Task: estimate the HSEsol result for monoclinic ordered MgFe5As1.5P0.5 (C2, #5).
Answer: magnetic moment 1.6 μB per atom

Q: What does PET-OMat-S (machine-learned potential) give for rhombohedral Ga2InBSb4 (R3m, #160)?
A: The lowest optical phonon at the zone centre (negative if imaginary) is 31.91 cm⁻¹.